Simulation summary

Si3Ge (P-4m2) with In on 12.5% of the Ge sites (1.5×10²¹ cm⁻³), ordered alloy, periodic array of neutral dopants, at the undoped r2SCAN lattice, no spin-orbit coupling by TASK on r2SCAN geometries (remark: the same calculation in HSE06 missed its lab check) -> hole optical effective mass along c from the rigid bands of the pristine host at equal carrier density 0.344 m0, optical mass m*$_{opt}$ normal to c (undoped host, rigid bands, same hole concentration) 0.343 m0
zinc–rhodium neutral-atom pair in isolation, lowest-lying state found, taken as positive with the positive pole at Rh by scalar-relativistic r2SCAN -> permanent dipole moment (PDM) at R = 1.3 Å 1.79 D, permanent dipole moment (PDM) at R = 1.4 Å 1.72 D, permanent dipole moment (PDM) at R = 1.5 Å 1.46 D, permanent dipole moment (PDM) at R = 1.6 Å 1.21 D, permanent dipole moment (PDM) at R = 1.8 Å 0.90 D, permanent dipole moment (PDM) at R = 2 Å 0.82 D
hydroxylated anatase TiO$_{2}$(001) with 4.7 terminal OH/nm² after adsorption of 0.8 HCl/nm², reaction HCl(g) → HCl(surface, split or whole), 1.28 nm² slab cell by HSE06//r2SCAN+rVV10 (remark: not checked against measurements; a rebuilt layer, which a real surface needn't reach) -> coverage-averaged reaction energy, 0 → this coverage -0.64 eV
InGaZnO4 (space group P2/m), Pt on Ga's site, with its cations ordered, net spin 0 μB at charge +1 and 1 μB at charge 0 by HISS (remark: a lower electronic state was found; such values missed their lab check) -> photoluminescence linewidth at 0 K for recombination of a conduction-band electron with the defect in charge state +1 0.57 eV
fragmentation of gaseous Ir(CO)$_{2}$(NO) into Ir(CO)$_{2}$ and NO⁻ upon electron capture by B2GP-PLYP-D3(BJ)//ωB97X-D3(BJ) (remark: not checked against measurements) -> 0 K thermochemical threshold energy 2.22 eV
aqueous cleavage of the Si-O bond of Si(OH)2-O in the ring Si(OH)2O(Si(OH)2O)2 (a cluster model of strained SiO2) by HF2⁻, 1 M etchant, 3 more waters treated explicitly, associative channel by ωB97M-V/C-PCM//B3LYP-D4 (remark: this method missed its lab check) -> activation free energy at 25 °C (largest rise from the reactants or any earlier minimum) 48.4 kJ/mol, common logarithm of the transition-state theory (TST) rate per bond per second in 1 molar etchant at 25 °C 4.3
B4 ZnO, vacancy-fluorine pair ($\mathrm{v_{Zn}}$–$\mathrm{F_{O}}$), q = -1 by r2SCAN (remark: such values missed their lab check, which had only other elements) -> initial-state Zn 2p BE shift vs. the perfect crystal (avg. of 3 atoms, 2.5 Å from defect center) 0.03 eV, initial-state Zn 2p BE shift vs. the perfect crystal (avg. of 3 atoms, 3.4 Å from defect center) -0.65 eV, initial-state Zn 2p BE shift vs. the perfect crystal (avg. of 2 atoms, 3.9 Å from defect center) -0.68 eV, initial-state Zn 2p BE shift vs. the perfect crystal (avg. of 2 atoms, 4.2 Å from defect center) -0.69 eV
hydroxylated bixbyite Y2O3(111), with 3.1 bridging OH per nm², after replacing 1.0 OH per nm² by Cl, 1.94 nm² cell by r2SCAN+rVV10 -> broken backbonds per supercell 0.0